Calculated properties

formula & case & theory & remark & result \\
\hline
hydroxylated α-Al$_{2}$O$_{3}$(0001) surface (15.3 bridging OH nm⁻²) & reaction O-H* + HfBr4 → O-HfBr3* + HBr (first ligand exchange), 1.37 nm² cell & r²SCAN+rVV10 & - & H-Br distance at the transition state (a bond that the reaction forms) 1.59 Å; Hf-O distance at the transition state (a bond that the reaction forms) 1.99 Å; O-H distance at the transition state (a bond that the reaction breaks) 1.48 Å; Hf-Br distance at the transition state (a bond that the reaction breaks) 3.65 Å; lower bound on the transition state's imaginary frequency 379 cm-1 \\
hydroxylated wurtzite ZnO(0001) with 5.6 bridging OH/nm² & reaction O-H* + SnBr4 → O-SnBr3* + HBr (first ligand exchange), 1.08 nm² cell & r²SCAN+rVV10 & the polar slab has an unscreened field; the saddle covers only a later part of the step; the saddle may be that of another motion & H-Br distance at the transition state (a bond that the reaction forms) 1.43 Å; Sn-O distance at the transition state (a bond that the reaction forms) 1.90 Å; O-H distance at the transition state (a bond that the reaction breaks) 2.63 Å; Sn-Br distance at the transition state (a bond that the reaction breaks) 4.56 Å; lower bound on the transition state's imaginary frequency 198 cm-1 \\